Calculated properties

1. F1 O2 Ta1 [Imma, No. 74]: r2SCAN shifted to the HSE06 gap a-axis refractive index at 589 nm 1.91, refractive index n_b at 589 nm 2.11, n_c(589 nm) 1.81
2. Ag3 Mg2 O6 Sb1 [P3₁12, No. 151]: r2SCAN shifted to the HSE06 gap real part of the refractive index at 589 nm with the electric field perpendicular to c 2.26, n_c(589 nm) 2.16
3. C12H14Cl2N2Pd [P-1]: r2SCAN+rVV10 shifted to the HSE06 gap principal refractive index at 589 nm (39° from b) 1.70, refractive index at 589 nm at 44° to the c axis 1.92, refractive index at 589 nm at 46° to the c axis 1.95
4. Ca3 O7 Sn2 [Cmcm, No. 63]: r2SCAN shifted to the HSE06 gap a-axis refractive index at 589 nm 1.92, refractive index n_b at 589 nm 1.92, n_c(589 nm) 1.89